Simulation summary

| formula | space group | case | functional | result |
|---|---|---|---|---|
| monoclinic Sr4SbNbO8 | No. 12 | - | SevenNet-l3i5 (machine-learned potential) | formation energy -2.46 eV per atom |
| tetragonal TiNbCo6 | No. 123 | - | SevenNet-0 (machine-learned potential) | elastic constant C44 86.41 GPa |
| tetragonal Ti5CN4 | No. 87 | +0.8% biaxial strain in the (001) plane | CHGNet 0.3.0 (machine-learned potential) | energy relative to the unstrained cell 1.512 meV/atom; mean in-plane stress, positive in tension 3.088 GPa |
| rhombohedral ZnSiO3 | No. 155 | +4.5% uniaxial strain along [11-20], other dimensions held | PBEsol | mean electron effective mass 0.30 electron masses |